DFT results

ZrTiSn(100) surface [I4/mmm, #139], 7.9 Å thick; LDA; electron work function: 3.73 eV
Y8Al [I4/mmm], (101) surface, 8.7 Å film; AM05; electron work function: 2.10 eV
CoCuSn4, (11-20)-oriented slab, approx. thickness: 9 Å, orientation: {110} (parent cubic basis), substitution: In for outermost Sn; r2SCAN; electron work function: 4.31 eV
Y8FeGa2(110) surface [C2/m, #12], 4.8 Å thick; HSE06; electron work function: 2.90 eV
PdSeS [P3m1, #156], two-dimensional structure, 5-layer-thick film; r2SCAN (remark: doubtful); electron work function: 5.04 eV
V3Mo [Fm-3m], (110) surface, 6.4 Å film; HSE06; electron work function: 4.90 eV
ZrTi2Nb6(100) surface [C2/m, #12], 9.6 Å thick; HSE06; electron work function: 3.53 eV
RuNiCuAl2(110) surface [I4mm, #107], 6.3 Å thick; AM05; electron work function: 4.61 eV